Computed values

With LDA, we obtain for the point defect Sb_Ag[0] (site 5 of 6) in Ag11CuSn3Sb (space group #25) (32 atoms per supercell, pure elements as reference) (remark: doubtful: it includes the strain energy of another functional's geometry) a formation energy of 0.71 eV.
Calculations on Nb3TeCl7 (space group #164) with vdW-DF2 yield a calculated smallest direct gap of 0.721 eV.
Calculations on Na2CdGeO4(1 0 0) surface (space group #82) (thickness t = 12.8 Å) with PBEsol yield a mean distance to the nearest neighbour of 1.938 Å, a distance between the film's outermost nuclei of 12.00 Å and a shortest distance between two atoms of 1.718 Å.
With WC, we obtain for HfFeB4(0 1 0) surface (space group #65) (thickness t = 9.0 Å) (remark: doubtful: it includes the strain energy of another functional's geometry) a surface energy of 3.26 J/m².
Calculations on ordered AlP0.6As0.4 (space group #5) with PET-MAD-S 1.6 (machine-learned potential) yield a lowest optical phonon at the zone centre (negative if imaginary) of 132.0 cm⁻¹.
Calculations on Mg3Au2Ag2(0001) surface (space group #166) (thickness t = 20.1 Å) with LDA (remark: doubtful: it includes the strain energy of another functional's geometry) yield a surface energy of 1.43 J/m².
With LDA, we obtain for W2Ir5Pt (space group Amm2) a density of states within about 0.4 eV of the Fermi level of 0.676 states/eV per atom.
With HSE06, we obtain for the point defect Se_S (site 5 of 5) in Cd4Zn4S5Te3 (space group #156) (1 of 15 replaced) a substitution energy of -0.11 eV.
Calculations on a sheet of Hf2ZrPbS4Te4 with PBEsol yield a work function of 5.54 eV.
With mBEEF, we obtain for the point defect Nb_W[0] in Nb2WSi6 (space group #21) (periodic cell with 36 atoms) a density of states within about 0.4 eV of the Fermi level of 0.299 states/eV per atom.
With r2SCAN, we obtain for MgGaAlSe3Te (space group P1) an elastic Debye temperature of 240.2 K.
With HISS, we obtain for FeNi4Al3 (space group #65) (remark: not the ground state) a calculated band gap of 0.00 eV.
With r2SCAN, we obtain for the point defect Pb_Na (site 1 of 2) in Na2TlSbI6 (space group #146) (1 of 8 replaced) a substitution energy of 2.56 eV.
Calculations on O substituting for F in ZnReF6 (space group R-3) (16.7% O) with PBEsol yield a net spin moment of the cell of 2 μB and a largest spin moment on one atom of 0.916 μB.
With vdW-DF3-opt1, we obtain for CsTlZn2Sb2(11-20) surface (space group #164) (thickness t = 4.5 Å) a calculated smallest direct gap of 1.133 eV.
With r2SCAN, we obtain for Co substituting for Ni in ZrNi2In5 (space group C2/m) (1 in 8) a density of states within about 0.4 eV of the Fermi level of 0.407 states/eV per atom.
Calculations on the (110) surface of Ir2ZnGa (space group P4/mmm) (12.7 Å film) with TM (remark: doubtful) yield a density of states within about 0.2 eV of the Fermi level of 0.567 states/eV per atom.
With PBEsol+D3(BJ), we obtain for K2SrZn2SeS3 (space group #8) a calculated band gap of 2.08 eV.
Calculations on Cd2SnSe4 (space group I-42m) with HSE06 yield a calculated widest gap near the Fermi level of 2.108 eV and a calculated gap between filled and empty levels of 2.108 eV.
Calculations on Nb10LiGa7 (space group #1) (intermediate pair) with r2SCAN (remark: doubtful: the cells may differ in a second way, such as a distortion that only some of them made, so their differences needn't come from the stated change) yield an interaction energy of the pair (negative for attraction) of 0.001 eV.
With r2SCAN, we obtain for Si substituting for Ge in Li2SnGeS4 (space group Cm) (1 in 4) a lattice constant a of 8.319 Å, a lattice constant b of 9.166 Å, a lattice constant c of 5.940 Å, a mean distance from the doped site to its 4 nearest neighbours of 2.136 Å and a change in volume per atom of -0.764 %.
With OFR2, we obtain for Cd6S2SeTe3 (space group #8) a volume of 29.8 Å³ per atom.
With r2SCAN, we obtain for the point defect Pb_Nb in ordered Ta0.5Nb0.5W (space group #216) (1 of 8 replaced) a lattice constant a of 6.469 Å, a mean distance from the doped site to its 8 nearest neighbours of 2.857 Å and a change in volume per atom of 1.143 %.
Calculations on the point defect P_Se (3-fold site) in LaCuSe2 (space group #14) (1 of 16 replaced) with HSE06 yield a calculated widest gap near the Fermi level of 1.147 eV, a calculated gap between filled and empty levels of 0.146 eV and a largest spin moment on one atom of 0.235 μB.